DFT results

| crystal | space group | case | theory | DOS within ~0.4 eV of EF [states/eV per atom] |
|---|---|---|---|---|
| monoclinic HfTa2Nb3N6 | Pm | zirconium incorporated on the niobium sublattice (Zr(Nb)) (site 1 of 3), 1 in 6 | DFT (r2SCAN) | 0.286 |
| orthorhombic PdNiGe2 | Pmn2_1 | - | DFT (r2SCAN) | 0.313 |
| CuS2 | Pa-3 | Cl substituting for S, 1 in 16 | DFT (PBEsol) | 0.474 |
| epsilon-Hf3N2 | - | neutral hafnium-site vacancy (V(Hf)) (3-fold site), 35-atom cell | DFT (PBE) | 0.457 |